First-principles data

Li2Ti2RhIrGa2 [P-4m2] / r2SCAN / Ti-site μ$_{spin}$ magnitude (incl. SOC): 0.45 Bohr magnetons / total m$_s$ (with SOC): 1.48 μB per formula unit
FePuH$_5$ [Immm] / r2SCAN / Pu-site μ$_{spin}$ magnitude (incl. SOC): 4.05 Bohr magnetons / Fe-site μ$_{spin}$ magnitude (incl. SOC): 0.35 Bohr magnetons / total m$_s$ (with SOC): 4.23 μB per formula unit
Tl2NiCrF6 [I4/mmm] / r²SCAN+U / Ni-site μ$_{spin}$ magnitude (incl. SOC): 1.72 Bohr magnetons / Cr-site μ$_{spin}$ magnitude (incl. SOC): 3.12 Bohr magnetons
AuPd$_{15}$Mn$_4$ [P4/mmm] / r2SCAN / Mn-site μ$_{spin}$ magnitude (incl. SOC): 4.18 Bohr magnetons
NpSr$_2$Cs$_3$O$_6$ [C2/m] / r2SCAN / Np-site μ$_{spin}$ magnitude (incl. SOC): 1.69 Bohr magnetons / total m$_s$ (with SOC): 1.86 μB per formula unit
Tl2NpW3O12 [R-3m] / r²SCAN+U / Np-site μ$_{spin}$ magnitude (incl. SOC): 2.45 Bohr magnetons
CrSbS$_2$ [R$\bar{3}$m] / r2SCAN / Cr-site μ$_{spin}$ magnitude (incl. SOC): 2.71 Bohr magnetons
Ru$_2$NpSi$_2$ [I4/mmm] / r2SCAN / Np-site μ$_{spin}$ magnitude (incl. SOC): 3.43 Bohr magnetons
NpNa$_2$KI$_6$ [R3] / r²SCAN+rVV10 / Np-site μ$_{spin}$ magnitude (incl. SOC): 3.73 Bohr magnetons / total m$_s$ (with SOC): 3.89 μB per formula unit
TcPbNa$_2$F$_8$ [P2/m] / r2SCAN / Tc-site μ$_{spin}$ magnitude (incl. SOC): 1.72 Bohr magnetons
IrMn$_2$ [Pnma] / r2SCAN / Mn-site μ$_{spin}$ magnitude (incl. SOC): 3.64 Bohr magnetons
NbRaF$_6$ [C2/m] / r2SCAN / Nb-site μ$_{spin}$ magnitude (incl. SOC): 0.48 Bohr magnetons / total m$_s$ (with SOC): 1.00 μB per formula unit
Li4NiSbO6 [C2] / r²SCAN+U / Ni-site μ$_{spin}$ magnitude (incl. SOC): 0.98 Bohr magnetons
CrRb$_2$Te$_3$O$_{12}$ [R$\bar{3}$m] / r2SCAN / Cr-site μ$_{spin}$ magnitude (incl. SOC): 1.64 Bohr magnetons
Hf2Ni2Rh4B [I4/mmm] / r2SCAN / Ni-site μ$_{spin}$ magnitude (incl. SOC): 0.18 Bohr magnetons / total m$_s$ (with SOC): 0.46 μB per formula unit
TiPu$_2$Tl$_2$S$_6$ [C2/m] / r²SCAN+rVV10 / Pu-site μ$_{spin}$ magnitude (incl. SOC): 4.46 Bohr magnetons / Ti-site μ$_{spin}$ magnitude (incl. SOC): 0.21 Bohr magnetons / total m$_s$ (with SOC): 9.70 μB per formula unit
Ti$_2$NpLi$_3$Se$_6$ [C2/m] / r2SCAN / Np-site μ$_{spin}$ magnitude (incl. SOC): 3.37 Bohr magnetons / Ti-site μ$_{spin}$ magnitude (incl. SOC): 0.96 Bohr magnetons / total m$_s$ (with SOC): 5.88 μB per formula unit
MnMoHf [Imma] / r2SCAN / Hf-site μ$_{spin}$ magnitude (incl. SOC): 0.15 Bohr magnetons / Mn-site μ$_{spin}$ magnitude (incl. SOC): 2.53 Bohr magnetons
HgCuNa$_2$F$_8$ [P$\bar{1}$] / r2SCAN / Hg-site μ$_{spin}$ magnitude (incl. SOC): 0.33 Bohr magnetons / total m$_s$ (with SOC): 0.98 μB per formula unit
Pa$_2$MnMgO$_8$ [C2] / r2SCAN / Mn-site μ$_{spin}$ magnitude (incl. SOC): 2.50 Bohr magnetons
MnHf2S4 [C2/m] / r2SCAN / Mn-site μ$_{spin}$ magnitude (incl. SOC): 4.02 Bohr magnetons
Rb2Pa2PuSe6 [C2/m] / r²SCAN+rVV10 / Pa-site μ$_{spin}$ magnitude (incl. SOC): 1.03 Bohr magnetons / Pu-site μ$_{spin}$ magnitude (incl. SOC): 4.91 Bohr magnetons / total m$_s$ (with SOC): 7.69 μB per formula unit
CeCdBi2 [I4/mmm] / r²SCAN+rVV10 / Ce-site μ$_{spin}$ magnitude (incl. SOC): 1.08 Bohr magnetons / total m$_s$ (with SOC): 1.12 μB per formula unit
CoFe$_2$Hf$_3$ [P4/mmm] / r2SCAN / Fe-site μ$_{spin}$ magnitude (incl. SOC): 1.17 Bohr magnetons / Co-site μ$_{spin}$ magnitude (incl. SOC): 1.31 Bohr magnetons
Pd$_4$Pu$_3$ [R$\bar{3}$] / r2SCAN / Pu-site μ$_{spin}$ magnitude (incl. SOC): 4.63 Bohr magnetons / total m$_s$ (with SOC): 15.31 μB per formula unit
PuMgPb$_2$O$_6$ [P2$_1$/c] / r²SCAN+U / Pu-site μ$_{spin}$ magnitude (incl. SOC): 1.84 Bohr magnetons / total m$_s$ (with SOC): 1.88 μB per formula unit
UBr4F [I4/m] / r²SCAN+rVV10 / U-site μ$_{spin}$ magnitude (incl. SOC): 0.95 Bohr magnetons
UHgMgI$_6$ [P312] / r²SCAN+rVV10 / U-site μ$_{spin}$ magnitude (incl. SOC): 1.94 Bohr magnetons / total m$_s$ (with SOC): 1.91 μB per formula unit
Pu$_2$AsON [P3m1] / r2SCAN / Pu-site μ$_{spin}$ magnitude (incl. SOC): 3.56 Bohr magnetons / As-site μ$_{spin}$ magnitude (incl. SOC): 0.27 Bohr magnetons / N-site μ$_{spin}$ magnitude (incl. SOC): 0.25 Bohr magnetons / total m$_s$ (with SOC): 7.73 μB per formula unit
TiCeSbO$_6$ [P312] / r²SCAN+U / Ce-site μ$_{spin}$ magnitude (incl. SOC): 0.95 Bohr magnetons / total m$_s$ (with SOC): 0.99 μB per formula unit
OsKBr$_6$ [C2/c] / r²SCAN+rVV10 / Os-site μ$_{spin}$ magnitude (incl. SOC): 1.59 Bohr magnetons
Hf$_2$MnSr$_3$O$_9$ [P$\bar{3}$m1] / r²SCAN+U / Mn-site μ$_{spin}$ magnitude (incl. SOC): 2.59 Bohr magnetons